Calculated properties

NbWSSe3 in Pmm2 by r2SCAN+rVV10 => DOS near EF (about ±0.4 eV) 0.383 states/eV per atom
MgZr(11-20) slab in R-3m, 9.1 Å film by r²SCAN => DOS near EF (about ±0.2 eV) 0.846 states/eV per atom
AgCl, thin (110)-oriented layer, about 10 Å thick, with Au for the outermost Ag by PBE+D3(BJ) (remark: doubtful) => DOS near EF (about ±0.2 eV) 0.130 states/eV per atom
RbFe2As2 in I4/mmm by PBEsol => DOS near EF (about ±0.2 eV) 0.823 states/eV per atom, electron spin polarization in an energy window around EF -65.55 %, largest atomic spin magnetic moment 0.845 Bohr magnetons